Calculated properties

Task: estimate the HSE06 result for the Ta_Ge defect in kesterite ZnCu₂GeS₄ [I4̄] (1 in 4) (remark: doubtful: it includes the strain energy of another functional's geometry).
Answer: substitutional energy -0.4 eV

Q: What does PET-OMAD-S (machine-learned potential) give for Ge substituting for Si (5-fold site) in Ba2Au4AgSi3 [C222] (1 in 9)?
A: The substitutional energy is -0.1 eV.

Task: estimate the r²SCAN+D3(BJ)-ATM result for the Te_Sb defect (site 2 of 8) in Al₃Ga₅Sb₈ [Cm] (1 in 24) (remark: doubtful).
Answer: substitutional energy 0.5 eV

Task: estimate the r²SCAN result for the As_C defect in H₃Sn₂PCO₃Cl₂ [P1̄] (1 in 4) (remark: doubtful: it includes the strain energy of another functional's geometry).
Answer: substitutional energy 3.4 eV

Q: What does GGA-PBEsol give for Zr substituting for Sn in Cu2ZnSnS4 [I-42m] (1 in 4)?
A: The substitutional energy is -2.5 eV.

Q: What does rVV10 give for the P_Se defect (3-fold site) in BiSb₅Se₂Te₇ [P3m1] (1 in 6) (remark: doubtful)?
A: The substitutional energy is 1.1 eV.

Q: What does rVV10 give for the Cl_S defect in 2H-NbS₂ (1 in 16)?
A: The substitutional energy is -0.8 eV.

Task: estimate the GGA-PBEsol result for Pb substituting for In in Y4Zn3In [R-3m] (1 in 4).
Answer: substitutional energy -0.1 eV